Simulation summary

optB88-vdW//r2SCAN+rVV10 run on clean Cu(111) surface, reaction HfCl4 → HfCl3* + Cl* at a full inhibitor layer of 1,3-diisopropylimidazol-2-ylidene (bound by IiPr → IiPr*; 1.3 per nm²), 1.48 nm² cell (remark: not checked against measurements; the top may be a constrained point on the way into the layer) finished: apparent barrier (transition state vs. separated reactants) = -0.39 eV, change in transition-state energy due to the inhibitor (inhibited − uninhibited, most favorable site on each) = 0.32 eV
r2SCAN+rVV10 run on clean W(110) surface, reaction Hf(NMe2)4 → C8H23HfN4* + H* (by C-H scission; Hf(NMe2)4 = tetrakis(dimethylamido)hafnium) at a full inhibitor layer of 1-octanethiol (bound by OctSH → C8H17S* + ½ H2; 6.1 per nm²), 1.48 nm² cell (remark: not checked against measurements; from a constrained structure, not a true saddle) finished: apparent barrier (transition state vs. separated reactants) = 11.09 eV, surface reaction barrier starting from the adsorbed state = 11.60 eV, change in transition-state energy due to the inhibitor (inhibited − uninhibited, most favorable site on each) = 14.71 eV
r2SCAN+rVV10 run on amorphous HfO2 with 6.7 OH per nm², reaction Hf(NMe2)4 → HfC8H24N4(H)* (in which the surface's O-H bond parts, with what it took from the surface in brackets; Hf(NMe2)4 = tetrakis(dimethylamido)hafnium) at a full inhibitor layer of phenylphosphonic acid (bound by PhPO3H2 + OH* → PC6H5O3* + H* + H2O; 3.3 per nm²), less one molecule per cell,, 1.19 nm² cell (remark: not checked against measurements; one patch of a glass that a learned potential made; the top may be a constrained point on the way into the layer) finished: apparent barrier (transition state vs. separated reactants) = -0.68 eV
rev-vdW-DF2//r2SCAN+rVV10 run on clean Ru(0001) surface, reaction Mn(EtCp)2 → Mn(EtCp)* + EtCp* (Mn(EtCp)2 = bis(ethylcyclopentadienyl)manganese), 1.01 nm² cell (remark: r2SCAN+rVV10 missed its lab check on barriers; from a constrained structure, not a true saddle; the gas's spin state is unsure) finished: apparent barrier (transition state vs. separated reactants) = -3.70 eV
r2SCAN+rVV10 run on clean (100)-oriented TiN surface, reaction GaMe3 → GaMe2* + Me* (GaMe3 = trimethylgallium) at a full inhibitor layer of butanethiol (bound by BuSH → C4H9S* + ½ H2; 5.6 per nm²), 1.78 nm² cell (remark: not checked against measurements; from a constrained structure, not a true saddle; the inhibitors move aside, over an unknown barrier; the reference layer relaxed to a lower form) finished: apparent barrier (transition state vs. separated reactants) = 2.99 eV, change in transition-state energy due to the inhibitor (inhibited − uninhibited, most favorable site on each) = 3.18 eV